Computed values

r²SCAN on r²SCAN+rVV10 geometries predicts that a Cl atom (in Cl4Ta; bonded to Ta, and to Cu of the surface; one of 3 alike) of the adsorbed product of the step TaCl5 → TaCl4* + Cl* on clean Cu(111) (surface concentration Γ = 1.14 nm⁻²) (remark: the product may have lower forms) has a Bader atomic charge q(Cl) in the electronic ground state of -0.56 e, a Bader charge on Cl in the core-hole state, including the charge of the hole of -0.02 e, a ΔN_Bader of the adsorbate (core-hole state minus ground state, overestimates charge transfer) of 0.73 and a range (max − min) of Cl 2p3/2 shifts over like atoms in the initial-state approximation of 0.05 eV.
r²SCAN+rVV10 on rev-vdW-DF2 geometries gives an ordered monolayer of the sulfonic acid C12H26O3S (R-SO3H → RSO3* + H*, R = dodecyl, H* on a surface anion) on bare rutile SnO2(110) (2.33 molecules per nm², 1 per cell) (remark: not checked against measurements; sensitive to the slab's thickness) a reaction energy per molecule relative to the uncoated surface and gas-phase molecules (negative = favorable) of -4.26 eV.
r²SCAN+rVV10//rev-vdW-DF2 predicts that Ta(CH₃)₂Cl₂* + NH* formation from Ta(CH₃)₂(NH)Cl₂* on the (101̄1) plane of ε-TaN with a terminating N layer (remark: the same calculation in rev-vdW-DF2 missed its lab check; the barrier may be far too high, as the path may not begin at the reactant's lowest pose; only an estimate, as no saddle converged) has an activation energy from the adsorbed reactant of 0.77 eV.
HSE06-D3(BJ)//r²SCAN+rVV10 gives the ligand transfer F* + B(NMe2)3 → NMe2* + BF(NMe2)2, which hands NMe2 to a top Li atom (originally bonded to 5 F) on (100) LiF surface (1.18 nm² surface cell) (remark: r2SCAN+rVV10 missed its lab check on barriers; a lower path may exist; a surface atom is also pulled from its site; the product has a lower form; the saddle may be that of another motion) a max_(i<j) (Ej − Ei) along the reaction path, including desorption of 3.83 eV.
r²SCAN+rVV10 gives one Ar atom in vitreous ZrSiO₄ (at one cell's bottleneck, in a ring of 1 Zr, 6 Si and 7 O atoms, centred 1.68 Å from the nearest atom of the undisturbed glass, closest contact Ar to O 2.60 Å, at the transition state) (remark: a learned potential made the glass) a guest harm. vib. freq. (highest, glass fixed) of 300 cm-1 and a 2nd highest harmonic vibrational wavenumber of the guest in the rigid glass of 220 cm-1.
HSE06 on r²SCAN geometries predicts that an O atom (bonded to 2 Ga and 1 Zn at 1.84 to 1.94 Å) in amorphous In-Ga-Zn-O (In:Ga:Zn = 1:3:2) (pristine, quenched model 8) (remark: such values missed their lab check; a learned potential made the glass) has a C_Q (e²qQ/h) of ¹⁷O of 6.19 MHz.
r2SCAN gives ZrB2 in P6/mmm (AlB2-type structure, in tension along [10-10], other stresses relaxed) a tensile Cauchy stress σ at a strain of 12.5% of 30.2 GPa.
LC-ωPBE-D3(BJ)/SMD//B3LYP-D4 predicts that the Si-O hydrolysis step in acidic wet etching of SiO₂ (modeled by the Si(OH)₃-OSi(OH)₃ cluster) with aqueous H₃O⁺ (explicit solvation by 6 further H2O, 1 mol dm⁻³ etchant, associative mechanism as an alternative to the lowest route found) (remark: this method missed its lab check; probably too high, as the hydronium must stay beside the bond) has a largest free energy barrier at 25 °C measured from the reactants or any preceding minimum of 83.7 kJ/mol.
harmonic transition-state theory on r²SCAN+rVV10//rev-vdW-DF2 gives Cl loss from MoOCl₄* to give MoOCl₃* and Cl* on the Si-terminated (112) facet of tetragonal-phase MoSi₂ already carrying 7.3 H adatoms per nm² (surface cell area 1.24 nm²) (remark: the same calculation in rev-vdW-DF2 missed its lab check on clean surfaces' barriers; the layer rearranges into a higher form than its reference, and a lower one may exist; the saddle has no imaginary mode on a rigid slab; the surface itself rearranges; may be too fast, as any rise to the separated fragments isn't counted) a lg(k_fwd/s⁻¹) at 200 °C of 11.2, a lg(k_fwd/s⁻¹) at 300 °C of 11.4 and a lg(k_fwd/s⁻¹) at 400 °C of 11.6.
r2SCAN predicts that an O atom (bonded to 3 Ga; 3.68 Å from the defect) at an O vacancy (charge +2; the missing O was bonded to 3 Ga; nearest metals Ga at 2.1 Å, Ga at 2.6 Å, Ga at 2.7 Å, Ga at 2.9 Å and Ga at 3.8 Å) in amorphous oxide of Ga and Zn in the atomic ratio 5:1 (remark: not checked against measurements; a learned potential made the glass; includes a lasting rearrangement of the glass; without the cell's charged background, about 0.2 eV higher per unit of positive charge; with the core hole its sign may differ) has an initial-state O 1s core-level shift (CLS) from the mean O binding energy in the defect-free film of -0.15 eV and an O 1s BE shift (initial state only, same atom, defective minus pristine) of 0.33 eV.
rev-vdW-DF2 gives Pd in place of one Ti atom in the top plane of the Si/Ti-terminated C54-TiSi2(131) surface (axes a < b < c) (remark: this method missed its lab check on pure metals) a reaction energy ΔE for host + Pd(s) → Pd-substituted host + Ti(s) of -0.48 eV and an E_seg (vs. equivalent site 4.6 Å deep, negative when this site is preferred) of -1.69 eV.
r²SCAN+rVV10 gives a neutral Te atom on Ge's site in hydrogen-terminated Ge(110) surface (1.36 nm² surface cell) an average Te-host bond distance d_avg (surface atomic layer) of 2.82 Å, an average bond length between Te in the third atomic layer and its host neighbors of 2.77 Å, a fourth-layer mean Te–host bond length of 2.76 Å, a mean Te-host bond distance (Te in the 6th atomic layer) of 2.76 Å and a mean host–Te bond length for substitutional Te in the top atomic layer, minus that site's H of 2.80 Å.